Simulation summary

transition-state theory on r²SCAN+rVV10 predicts that the reaction [C4H9S]* + InMe3 → Me* + [C4H9S]InMe2 (InMe3 = trimethylindium) at a full inhibitor layer of butanethiol (bound by BuSH + OH* → C4H9S* + H2O; 3.3 per nm²) on OH-terminated amorphous HfO2 (6.7 OH nm⁻²) (1.19 nm² periodic slab, gas held at 10 Pa) (remark: not checked against measurements; from a constrained structure, not a true saddle; one patch of a glass that a learned potential made; the products lie above the transition state; the separated products may be too high; with estimated vibrations) has a log10 of the net rate per site in s⁻¹, ignoring competing reactions (150 °C) of -1.6, a log10 of the net rate per site in s⁻¹, ignoring competing reactions (250 °C) of -0.9 and a log10 of the net rate per site in s⁻¹, ignoring competing reactions (350 °C) of -1.0.
transition-state theory on r²SCAN+rVV10 predicts that the reaction [C8H17S]* + RuO4 → [C8H17S]ORuO3* at a full inhibitor layer of 1-octanethiol (bound by OctSH → C8H17S* + ½ H2; 6.1 per nm²) on bare Cu(111) (1.48 nm² cell, gas at 10 Pa) (remark: not checked against measurements; from a constrained structure, not a true saddle; the top may be a constrained point on the way into the layer; with estimated vibrations) has a log10 of the net rate per site in s⁻¹, ignoring competing reactions (150 °C) of -17.1, a log10 of the net rate per site in s⁻¹, ignoring competing reactions (250 °C) of -13.7 and a log10 of the net rate per site in s⁻¹, ignoring competing reactions (350 °C) of -11.4.
transition-state theory on rev-vdW-DF2//r²SCAN+rVV10 predicts that the reaction [C4H7O]* + MoCl5 → Cl* + [C4H7O]MoCl4* at a full inhibitor layer of butanal (bound by butanal → C4H7O* + ½ H2; 5.4 per nm²) on clean Pt(111) surface (1.67 nm² periodic slab, gas held at 10 Pa) (remark: not checked against measurements; an unconfirmed saddle; the adsorbed precursor is ionized, so this holds only at about one per cell; the product can fall back, so it assumes a further step that takes 1 s; the reference layer relaxed to a lower form; with estimated vibrations) has a log10 of the net rate per site in s⁻¹, ignoring competing reactions (250 °C) of -25.1, a log10 of the net rate per site in s⁻¹, ignoring competing reactions (400 °C) of -22.6 and a log10 of the net rate per site in s⁻¹, ignoring competing reactions (550 °C) of -20.9.
transition-state theory on rev-vdW-DF2//r²SCAN+rVV10 predicts that the reaction Hf(NMe2)4 → C8H23HfN4* + H* (by C-H scission; Hf(NMe2)4 = tetrakis(dimethylamido)hafnium) at a full inhibitor layer of aniline (bound by aniline → C6H6N* + ½ H2; 3.0 per nm²), less one molecule per cell, on clean Rh(111) surface (0.99 nm² periodic slab, gas held at 10 Pa) (remark: not checked against measurements; assumes that the H is carried off; its electronic state is in doubt; r2SCAN+rVV10's magnetism here may be an artefact; with estimated vibrations) has a log10 of the net rate per site in s⁻¹, ignoring competing reactions (150 °C) of 3.8, a log10 of the net rate per site in s⁻¹, ignoring competing reactions (250 °C) of 1.9 and a log10 of the net rate per site in s⁻¹, ignoring competing reactions (350 °C) of 0.6.